formula; symmetry; case; theory; remark; result
oxygen interstitial (O_i) in amorphous In-Ga oxide with In:Ga = 2:1; -; charge -1, with O bonded to In at 2.17 Å, In at 2.19 Å, In at 2.41 Å; DFT-r2SCAN; "a learned potential made the glass; a lower form of another sort isn't counted"; AIM charge q(O) of that atom -1.00 e
inward diffusion of O at the Al/Sc-terminated Al3Sc(111) surface; -; 1.1 O atoms/nm², from its most stable site on the surface to that up to 2.15 Å deep; RPBE + harmonic transition-state theory on rescaled rev-vdW-DF2 geometries and vibrations; not checked against measurements; "log₁₀ k (T = 200 °C, k in s⁻¹) -4.6; log₁₀ k (T = 300 °C, k in s⁻¹) -1.5; log₁₀ k (T = 400 °C, k in s⁻¹) 0.7"
bare, unpassivated NiSi(010) (space group No. 62, Pnma setting, b shortest); -; "C atom (bonded to H and 2 C; one of 2 alike) of intact adsorbed MgCp2, coverage 0.89 per nm²"; PBEsol ΔSCF on r2SCAN+rVV10 geometries; "its lab check passed, but had no case like this; the thin slab distorts; the surface is metastable, as it has a lower form; partly dissociated, with a bond stretched by over 18%; at best metastable, as a reacted form is lower"; C 1s BE (vs. EF, one-point calibration to experiment) 284.42 eV
conversion of adsorbed CHCHCHCH and adsorbed oxygen into adsorbed CHCHCHC and adsorbed OH on Mo(110); -; -; rev-vdW-DF2; not checked against measurements; ΔrE for separately adsorbed species 0.76 eV
amorphous In-Ga-Zn oxide (In:Ga:Zn = 1:2:1); -; "O atom (neighbours Ga at 1.88 Å (which has 4 O), Zn at 2.03 Å (4 O), Zn at 2.05 Å (4 O); 3.58 Å from the defect) at an O vacancy (charge +2; the missing O was bonded to 1 In and 2 Ga; nearest metals In at 1.8 Å, Ga at 2.1 Å, Ga at 2.9 Å, Zn at 3.2 Å and Ga at 3.3 Å)"; LAK ΔSCF on r2SCAN geometries; "not checked against measurements; a learned potential made the glass; without the cell's charged background, about 0.2 eV higher per unit of positive charge"; EB(O 1s) − ⟨EB(O 1s, defect-free film)⟩ 0.56 eV
wurtzite GaN; P63mc; Pt on Ga's site, charge 0, spin 3/2, about C3v symmetry, nucleus: Ga with 4 N at 1.94 to 1.95 Å, 3.22 Å from the atom with the most spin, mean of 3 alike; PBEsol on HSE06 geometries; the isotropic part lacks core polarization; "Fermi contact term for ⁶⁹Ga 1.18 MHz; ⁶⁹Ga anisotropic hyperfine parameter b (A∥ = a + 2b) 1.03 MHz"
Hf grown pseudomorphically on W(100); -; 2 monolayers; r2SCAN+rVV10; the slab's magnetism may be an artefact; "WF 4.23 eV; d_min between first-ML atoms and substrate W 2.89 Å; Bader charge per atom in the first layer 0.88 e; layer-resolved Hirshfeld spin moment per atom of the top layer, absolute value 0.59 Bohr magnetons; d-band center (εd) of the topmost layer relative to EF 1.90 eV"
clean Cu(111); -; Hf atom (bonded to 4 Cl, and to 4 Cu of the surface) of intact adsorbed HfCl4, coverage 1.14 per nm²; r2SCAN ΔSCF on r2SCAN+rVV10 geometries; "not checked against measurements; less sure for a transition metal in a compound"; "Hf 4f7/2 CLS relative to Hf coordinated to 4 Cl in an isolated HfCl4 molecule, with the pre-adsorption surface work function added -3.43 eV; Hf 4f7/2 binding-energy shift excluding final-state relaxation, with the pre-adsorption surface work function added (reference: Hf bonded to 4 Cl in gas-phase HfCl4) -0.39 eV; core-hole screening part of ΔEB(Hf 4f7/2) relative to Hf coordinated by 4 Cl in HfCl4(g), with the adsorbate-free work function Φ added -3.04 eV"
1st TS of Si-O scission in SiO2 wet etching (etchant H3PO4, water solvent, cluster model Si(OSiH3)2Cl-OSiH3); -; "3 further explicit waters, etchant at 1 mol/L, associative path; at this point: Si-O forms"; B3LYP-D4/C-PCM; -; "length of the Si–O bond to the leaving group 1.613 Å; imaginary frequency (absolute value) 125 cm⁻¹; incipient Si–O bond length 2.262 Å; bond angle between the attacking and departing groups 81 degrees"
an isolated pair of neutral Ne and Ti atoms; -; lowest electronic state found, spin-unrestricted; scalar-relativistic r2SCAN; -; "number of excess majority-spin electrons at a distance of 2 Å 4; number of excess majority-spin electrons at a distance of 2.2 Å 4; number of excess majority-spin electrons at a distance of 2.4 Å 4; number of excess majority-spin electrons at a distance of 2.6 Å 4; number of excess majority-spin electrons at a distance of 2.8 Å 4"
Ni solute at the Σ5(210)[001] STGB in fcc Ag; -; one solute atom per 0.75 nm²; DFT-r2SCAN; not checked against measurements; surface segregation energy from a substitutional site in bulk Ag, solute left at its as-cleaved site (negative if bound) 0.36 eV
rutile TiO2/SnO2 (110) superlattice; -; 2 and 1 cation planes in turn, stress-free, space group P2/m, the ideal rutile cell's axes a ≤ b, single domain at 0 K and fixed strain; DFT (LDA); "the same calculation in r2SCAN+rVV10 missed its lab check; the rutile cell can't hold a distortion that may lower it; undoped rutile TiO2 comes out much too soft"; "smallest eigenvalue of the static dielectric tensor 26.9; middle eigenvalue of the static dielectric tensor 34.3; static dielectric constant κ along the highest-permittivity principal axis 420"
non-crystalline In–Ga–Zn oxide with [In]:[Ga]:[Zn] = 10:1:1; -; "In atom (neighbours O at 2.13, 2.15, 2.16 and 2.17 Å; H at 1.82 Å; nearest metal In at 3.17 Å; 1.82 Å from the defect) at an O vacancy holding one H (charge -1; as H on metal; the missing O was bonded to 3 In; nearest metals In at 2.1 Å, In at 2.2 Å, In at 2.3 Å, In at 2.6 Å and In at 3.6 Å)"; HSE06 on r2SCAN geometries; "such values missed their lab check, which had only other elements; a learned potential made the glass; it may ionize in a larger cell; metals trap two of the electrons, and in HSE06 such forms are almost never as stable as charge +1"; "¹¹⁵In C_Q 320 MHz; EFG asymmetry parameter η 0.12"
tetragonal (P42/nmc) Hf0.25Zr0.75O2:Gd with Gd at a cation-site fraction of 12.5% and compensating V_O at an O-site fraction of 3.12%; -; stress-free, one quasi-random Zr21Hf7Gd4O62 cell; DFT-r2SCAN; "not checked against measurements; the tetragonal cell is distorted, and is tetragonal only on average"; average high-frequency dielectric constant ε∞ 4.86
isolated Ru adatom at the B-type step of Ru(0001), triangular microfacet, with every third step-edge site occupied by Mg; -; -; r2SCAN+rVV10; "the adatom is metastable, as it's lower once it enters or rearranges the surface; the program warned about an electronic state; functionals disagree on its spin; the slab's magnetism may be an artefact; the added element's arrangement is assumed"; energy at the lower step edge relative to the terrace -0.671 eV
non-crystalline In–Ga–Zn oxide with [In]:[Ga]:[Zn] = 2:1:3; -; "O atom (neighbours Zn at 1.91 Å (which has 3 O), Zn at 1.92 Å (5 O), Zn at 1.96 Å (5 O), Zn at 2.36 Å (4 O); 2.6 Å from the defect) at interstitial H (charge 0; as H on metal; nearest metals Zn at 1.7 Å, Zn at 1.8 Å, Zn at 2.1 Å, Zn at 3.5 Å and Ga at 3.5 Å)"; DFT-r2SCAN; "a learned potential made the glass; the structure isn't a minimum in HSE06; this form is never the stable one in HSE06"; "¹⁷O isotropic hyperfine coupling constant -20.0 MHz; oxygen-17 principal hyperfine parameter A of smallest magnitude -0.1 MHz; principal value of A(¹⁷O) with the second-largest magnitude -0.2 MHz; ¹⁷O hyperfine principal value (largest in magnitude) -59.6 MHz"
Gd-doped layered hexagonal GaN (33.3% of cation sites, layers held flat); -; stress-free, one quasi-random Ga32Gd16N48 cell; r2SCAN+rVV10; not checked against measurements; ΔE relative to wurtzite 277.8 meV per formula unit
wurtzite AlN with Ca on 8.33% of the cation sites and Ge on 8.33% of the cation sites; -; stress-free, one quasi-random Al40Ca4Ge4N48 cell; DFT (LDA); the same calculation in r2SCAN+rVV10 missed its lab check; "ε∞ (E ⊥ c) 4.75; ε∞ (E ∥ c) 4.95"
*CH2C → *CHC + *H on t-MoSi2(112) (tetragonal phase, Si-terminated); -; -; harmonic transition-state theory on RPBE//rev-vdW-DF2; -; log10(k_rev/s⁻¹) at 300 °C, per site at unit coverages -0.5
gaseous Mn(O2CH)2⁺; -; quintet, cation of: bis(formato)manganese; ωB97X-D3(BJ); -; "Mn Hirshfeld charge 0.84 e; Hirshfeld charge on each formato ligand 0.08 e; Mn Hirshfeld spin population 3.90; Hirshfeld spin population on each formato ligand 0.05"
aqueous [Bi(H2PO4)(OH)(H2O)4]⁺; -; "pentagonal pyramidal, singlet, ligand bound by 1 phosphoryl O, protonated at phosphoryl O ×2; ligand, in any protonation state: phosphate"; B3LYP-D4/C-PCM with no outer waters; -; harmonic frequency of the highest-energy normal mode 3824 cm⁻¹
amorphous oxide of In and Zn in the atomic ratio 1:5; -; "O atom (bonded to 1 In and 3 Zn; 3.55 Å from the defect) at an O vacancy holding two H (charge +2; as one H on metal and a hydroxyl; the missing O was bonded to 1 In and 3 Zn; nearest metals Zn at 1.9 Å, Zn at 2.2 Å, In at 2.3 Å, Zn at 2.8 Å and Zn at 3.1 Å)"; HSE06 on r2SCAN geometries; "such values missed their lab check; a learned potential made the glass; the sign means little, as η is near 1"; nuclear quadrupole coupling constant C_Q of ¹⁷O 2.83 MHz
non-crystalline In–Ga–Zn oxide with [In]:[Ga]:[Zn] = 5:1:6; -; "O atom (bonded to 3 In and 1 Zn; 3.63 Å from the defect) at interstitial H (charge +1; as a hydroxyl; nearest metals Zn at 2.5 Å, In at 2.5 Å, Ga at 2.6 Å, Zn at 2.7 Å and Zn at 3.0 Å)"; DFT-r2SCAN; "not checked against measurements; a learned potential made the glass; includes a lasting rearrangement of the glass; without the cell's charged background, about 0.2 eV higher per unit of positive charge; with the core hole its sign may differ"; "initial-state O 1s binding energy relative to the average for oxygen in the defect-free film -0.08 eV; initial-state O 1s core-level binding energy shift relative to the same atom in the defect-free structure -0.08 eV"
gas-phase reaction RuO4 + SiH3OH → RuO3(OSiH3)(OH); -; "second reactant: a molecular model of a lone silanol, in its smallest model; surface modeled: silica"; transition-state theory with Eckart tunneling on r2SCAN-D4//ωB97X-D3(BJ); not checked against measurements; "log10 of the high-pressure-limit rate constant (cm³ molecule⁻¹ s⁻¹) at 100 °C -27.4; log10 of the high-pressure-limit rate constant (cm³ molecule⁻¹ s⁻¹) at 200 °C -24.6; log10 of the high-pressure-limit rate constant (cm³ molecule⁻¹ s⁻¹) at 300 °C -22.7; log10 of the high-pressure-limit rate constant (cm³ molecule⁻¹ s⁻¹) at 400 °C -21.4"
Σ31 (651)[-111] symmetric tilt grain boundary in rock-salt TiN; -; -; DFT-PBEsol; not checked against measurements; work of separation 2.66 J/m^2
reaction Rh(C2H4)2(Cp)* → Rh(C2H4)2* + (Cp)* on Rh(111); -; -; rev-vdW-DF2; "this method missed its lab check; the path may rise further; only an estimate, as no saddle converged"; "forward barrier Ea,fwd, referenced to the adsorbed reactant 0.54 eV; saddle-point energy with respect to the gaseous reactant -0.87 eV"
the gas-phase dissociation CH2Cl2 → CHCl2 + H; -; -; B2GP-PLYP-D3(BJ)//ωB97X-D3(BJ); not checked against measurements; 0 K bond dissociation energy 3.97 eV
clean monoclinic WO3(001); -; ordered monolayer of the carboxylic acid C12H24O3 (R-COOH → RCOO* + H*, R = 11-hydroxyundecyl, H* on a surface anion); BEEF-vdW on rev-vdW-DF2 geometries; "not checked against measurements; a small difference, which magnifies errors; at one density or more, protons moved, so the layer isn't quite the equation's product"; differential reaction energy per molecule from 1.84 to 3.69 molecules/nm² (negative = favorable) -1.8 eV
gas-phase dissociation IrCp(CO)⁺ → IrCp + CO⁺; -; -; ωB97M-V//ωB97X-D3(BJ); not checked against measurements; ΔE_diss(0 K) 10.09 eV
unsaturated bond on a Ga atom bonded to three As atoms, close to the interface of HfO2 on GaAs(110); -; 1.0 Å into the GaAs from interface 2, the lower (110) face of GaAs against HfO2, total charge 0, reaction: Ga• + H2 → Ga-H + H; r2SCAN+rVV10; "one path at one site in one model; the released atom ends up bonded, not free; not checked against measurements"; "forward activation energy 0.53 eV; ETS − EFS 0.56 eV; energy of reaction (final minus initial state) -0.03 eV"
otherwise clean GaAs(001)-c(4×4)α; -; "reaction H2(g) + CH3* → H* + CH4(g) (exchange with a surface group; the molecule's H atom bonds to the surface group's C atom, and the rest of the molecule stays on the surface) at a surface Ga atom, a neighbouring As bears H, the dimer is the middle one of its block, 1.28 nm² cell"; transition-state theory on r2SCAN+rVV10; not checked against measurements; "lg(r/s⁻¹) per free surface site, gas → TS, 1 Torr, 400 °C -9.0; lg(r/s⁻¹) per free surface site, gas → TS, 1 Torr, 550 °C -6.5; lg(r/s⁻¹) per free surface site, gas → TS, 1 Torr, 700 °C -4.8"
cleavage of the Si–C bond in Si(OH)3-CH2SiH3 (model cluster for SiC or SiCO) by aqueous F⁻; -; 6 further explicit waters, etchant at 1 mol/L, associative path; PBE0-D3(BJ)/SMD//B3LYP-D4; this method missed its lab check; "reactant-complex free energy at 25 °C, referenced to the free reactants -5.2 kJ mol⁻¹; Gibbs free energy of the first transition state (Si-F bond formation) relative to the separated reactants at 25 °C 49.9 kJ mol⁻¹; Gibbs free energy of the intermediate (adduct) relative to the separated reactants at 25 °C 37.8 kJ mol⁻¹; Gibbs free energy change ΔG on going from the separated reactants to the second TS (Si–C scission and hydrogen transfer) at 25 °C 128.2 kJ mol⁻¹; relative Gibbs energy of the post-reaction complex (25 °C, separated reactants as zero) -64.4 kJ mol⁻¹"